Calculated properties

A Sn dopant on a Co site (SnCo) (12-fold site) in hexagonal Co$_2$Al$_5$ (P6$_3$/mmc) (1 out of 8) was studied in LDA (remark: doubtful: it includes the strain energy of another functional's geometry), where its substitution energy E$_{sub}$ equals 4.23 eV.
A B dopant on a Ga site (BGa) in orthorhombic In$_3$GaAs$_4$ (Amm2) (1 out of 4) was studied in HSE06 (remark: doubtful: it includes the strain energy of another functional's geometry), where its substitution energy E$_{sub}$ equals 2.26 eV.
A Cd dopant on a Gd site (CdGd) in M-type gadolinium tantalate (C2/c) (1 out of 4) was studied in r2SCAN (remark: doubtful: the cell isn't fully relaxed), where its substitution energy E$_{sub}$ equals 9.00 eV.
A vanadium dopant on a Zr site in tetragonal Zr$_2$Ag$_3$ (I4/mmm) (1 out of 10) was studied in r²SCAN+D3(BJ), where its substitution energy E$_{sub}$ equals 1.13 eV.
Cd substituting for In (site 2 of 4) in In4GaAlSb6 (C2) (1 in 12) was studied in HSE06 (remark: doubtful: the cells may differ in a second way, such as a distortion that only some of them made, so their differences needn't come from the stated change), where its substitution energy E$_{sub}$ equals -0.01 eV.
In substituting for Sn in TiSn2PtS8 (P-3m1) (1 in 6) was studied in LAK (remark: doubtful: it includes the strain energy of another functional's geometry), where its substitution energy E$_{sub}$ equals 0.72 eV.
Within HSE06, a Co dopant on a Cr site (CoCr) in cubic CrIr$_7$ (Fm-3m) (1 out of 4) (remark: doubtful: the cells may be in different spin or electronic states, so their differences needn't come from the stated change) is found to have a substitution energy E$_{sub}$ of 0.37 eV.
Within vdW-DF3-opt2, Ge substituting for As in Ba2Au2SnAs (P-6m2) (1 in 4) (remark: doubtful: it includes the strain energy of another functional's geometry) is found to have a substitution energy E$_{sub}$ of 0.85 eV.
Within HSE06, a La dopant on a Sr site (LaSr) in rhombohedral Sr$_3$Rh$_2$Zn (R-3c) (1 out of 12) is found to have a substitution energy E$_{sub}$ of -0.95 eV.
A Cr dopant on a Ta site (CrTa) in gamma′-TaCo$_3$ (1 out of 8) was studied in N12 (remark: doubtful: it includes the strain energy of another functional's geometry), where its substitution energy E$_{sub}$ equals 1.39 eV.
Within AM05, a Te dopant on a Br site (TeBr) (site 2 of 2) in monoclinic KTl$_2$Br$_3$ (C2/m) (1 out of 15) (remark: doubtful: it includes the strain energy of another functional's geometry) is found to have a substitution energy E$_{sub}$ of 2.80 eV.
Within LDA, Br_Se (site 2 of 2) in Pb3SSeTe (P3m1) (1 in 6) (remark: doubtful: it includes the strain energy of another functional's geometry) is found to have a substitution energy E$_{sub}$ of -0.33 eV.
Within r2SCAN, Zr substituting for Mg in AlB2-type MgB2 (P6/mmm) (1 in 24) is found to have a substitution energy E$_{sub}$ of -2.34 eV.
Within SG4, a Pb dopant on a Ga site (PbGa) in tetragonal LaIr$_2$Ga$_2$ (I4/mmm) (1 out of 10) (remark: doubtful: it includes the strain energy of another functional's geometry) is found to have a substitution energy E$_{sub}$ of 1.73 eV.
Ag substituting for Pd in TiPdZn2 (F-43m) (1 in 8) was studied in r2SCAN, where its substitution energy E$_{sub}$ equals 1.40 eV.
Bi substituting for W in Cr2Ti2WC5 (R-3m) (1 in 4) was studied in vdW-DF2 (remark: doubtful: it includes the strain energy of another functional's geometry), where its substitution energy E$_{sub}$ equals 7.63 eV.